We ran DFT-HSE06 on a neutral antimony-site vacancy (VSb) in La₂Pt₂SbP in P3m1, trigonal (periodic cell with 24 atoms) and found that its mean density of states in a window of roughly ±0.4 eV centred on E_F is 0.380 states/eV per atom.

When potassium hafnium tantalum oxide (K₃HfTa₂O₉) in P3̄m1, trigonal is calculated with r2SCAN-L, the mean density of states in a window of roughly ±0.4 eV centred on E_F is 0.411 states/eV per atom.

We ran DFT-HSE06 on the Hf-Co-Cu-Al compound Hf₂CoCu₃Al₂ in P3m1, trigonal and found that its mean density of states in a window of roughly ±0.4 eV centred on E_F is 0.383 states/eV per atom.

We ran PBEsol+SOC on a substitutional palladium impurity at the vanadium site (Pd_V) in spinel Mg₂VO₄ (on 1 of 4 sublattice sites) (remark: doubtful) and found that its mean density of states in a window of roughly ±0.4 eV centred on E_F is 0.447 states/eV per atom, its total spin moment m_s of the cell is 1.128 Bohr magnetons, its maximum local spin moment is 0.521 Bohr magnetons and its maximum magnitude of the site-projected orbital moment is 0.018 Bohr magnetons.

When a substitutional manganese impurity at the copper site (MnCu) in Mg-Hf-Ni-Cu compound MgHfNiCu in F4̄3m, cubic (on 1 of 8 sublattice sites) is calculated with mBEEF, the mean density of states in a window of roughly ±0.4 eV centred on E_F is 0.640 states/eV per atom.

We ran DFT-r2SCAN on a substitutional nickel impurity at the palladium site (NiPd) (12-fold site) in yttrium palladium silicide (YPd₅Si) in P4/mmm, tetragonal (on 1 of 20 sublattice sites) and found that its mean density of states in a window of roughly ±0.4 eV centred on E_F is 0.177 states/eV per atom.

We ran DFT-HSE06 on a substitutional selenium impurity at the oxygen site (SeO) (site 4 of 4) in magnesium titanium oxide (MgTi₂O₄) in R3m, rhombohedral (on 1 of 16 sublattice sites) (remark: doubtful: the cells may differ in a second way, such as a distortion that only some of them made, so their differences needn't come from the stated change) and found that its mean density of states in a window of roughly ±0.4 eV centred on E_F is 0.138 states/eV per atom.

We ran DFT-PBEsol on a neutral niobium antisite on the scandium site (NbSc) in Sc-Nb-Co compound ScNbCo₄ in F4̄3m, cubic (periodic cell with 24 atoms) and found that its mean density of states in a window of roughly ±0.4 eV centred on E_F is 1.353 states/eV per atom, its degree of spin polarisation around E_F is -4.97 %, its total spin moment m_s of the cell is 2.201 Bohr magnetons and its maximum local spin moment is 0.160 Bohr magnetons.

When the Co-Pt-Ni-Rh compound Co₂Pt₂NiRh₂ in Pm, monoclinic is calculated with DFT-PBEsol, the mean density of states in a window of roughly ±0.4 eV centred on E_F is 1.363 states/eV per atom, the degree of spin polarisation around E_F is -25.59 %, the maximum local spin moment is 1.874 Bohr magnetons and the mixing energy relative to Co₂Pt₂Ni₃ and Co₂Pt₂Rh₃ in the R3m structure is 16.19 meV atom⁻¹.

We ran WC on a substitutional zinc impurity at the silver site (ZnAg) in Mo-Ag compound Mo₅Ag₂ in I4/mmm, tetragonal (10% Zn doping) (remark: doubtful: the cells may differ in a second way, such as a distortion that only some of them made, so their differences needn't come from the stated change) and found that its mean density of states in a window of roughly ±0.4 eV centred on E_F is 0.763 states/eV per atom.

We ran r2SCAN+rVV10 on Mo substituting for Mn in Mn2CoNi9 in P4/mmm (1 in 8) and found that its mean density of states in a window of roughly ±0.4 eV centred on E_F is 0.766 states/eV per atom, its degree of spin polarisation around E_F is -46.76 %, its total spin moment m_s of the cell is 58.3 Bohr magnetons and its maximum local spin moment is 3.709 Bohr magnetons.

When In substituting for Ge (site 1 of 4) in Ge3C2 in I-4m2 (3.33% In) is calculated with DFT-PBEsol, the mean density of states in a window of roughly ±0.4 eV centred on E_F is 0.109 states/eV per atom.

We ran DFT-HSE06 on Hf4BN2 in Cmcm (remark: doubtful: the average over energy may be far from the value at the Fermi level itself, and can even change the other way) and found that its mean density of states in a window of roughly ±0.4 eV centred on E_F is 0.259 states/eV per atom.

When PdBiSe in P213 is calculated with DFT-r2SCAN, the mean density of states in a window of roughly ±0.4 eV centred on E_F is 0.393 states/eV per atom.

We ran DFT-PBEsol on a substitutional lutetium impurity at the scandium site (LuSc) (next to 6 Ag, 2 Bi and 6 Sc) in Sc-Ag-Bi compound Sc₆Ag₅Bi in C2/m, monoclinic (on 1 of 12 sublattice sites) and found that its mean density of states in a window of roughly ±0.4 eV centred on E_F is 0.996 states/eV per atom.

We ran vdW-DF2 on a substitutional antimony impurity at the silicon site (SbSi) (site 3 of 3) in pentaniobium trisilicide (Nb₅Si₃) in Fmmm, orthorhombic (on 1 of 12 sublattice sites) and found that its mean density of states in a window of roughly ±0.4 eV centred on E_F is 0.517 states/eV per atom.

When Sn₂Si₃C₂Ge₃ in C2, monoclinic is calculated with DFT-PBEsol, the mean density of states in a window of roughly ±0.4 eV centred on E_F is 0.126 states/eV per atom.

When the Nb-Mo-Rh compound Nb₄Mo₃Rh in Pmmm, orthorhombic is calculated with r2SCAN+SOC, the mean density of states in a window of roughly ±0.4 eV centred on E_F is 0.629 states/eV per atom.

We ran DFT-r2SCAN on a substitutional chromium impurity at the aluminum site (CrAl) in Ta₂AlC MAX phase in P6₃/mmc, hexagonal (on 1 of 8 sublattice sites) (remark: doubtful) and found that its mean density of states in a window of roughly ±0.4 eV centred on E_F is 0.340 states/eV per atom, its total spin moment m_s of the cell is 3.42 Bohr magnetons and its maximum local spin moment is 3.514 Bohr magnetons.

We ran DFT-HSE06 on a neutral Ni-on-Ti antisite (9-fold site) in HfTi2Ni2Si3 in Pm (32-atom cell) and found that its mean density of states in a window of roughly ±0.4 eV centred on E_F is 0.530 states/eV per atom.

When neutral nitrogen in an interstitial position (Nᵢ) in Mo-Cu-Al compound MoCuAl₂ in Cmmm, orthorhombic (periodic cell with 32 atoms) is calculated with DFT (LDA), the mean density of states in a window of roughly ±0.4 eV centred on E_F is 0.379 states/eV per atom.

When titanium molybdenum selenide (Ti₅MoSe₈) in P1̄, triclinic (near pair) is calculated with DFT-HSE06, the mean density of states in a window of roughly ±0.4 eV centred on E_F is 0.397 states/eV per atom.

We ran DFT-HSE06 on a neutral cobalt-site vacancy (VCo) in W-Rh-Co compound W₂Rh₃Co₃ in P6̄m2, hexagonal (periodic cell with 24 atoms) and found that its mean density of states in a window of roughly ±0.4 eV centred on E_F is 0.371 states/eV per atom, its degree of spin polarisation around E_F is -5.11 %, its total spin moment m_s of the cell is 11.43 Bohr magnetons and its maximum local spin moment is 1.834 Bohr magnetons.

When Ni4AuIn in F-43m is calculated with HISS (remark: not the ground state; doubtful), the mean density of states in a window of roughly ±0.4 eV centred on E_F is 0.567 states/eV per atom.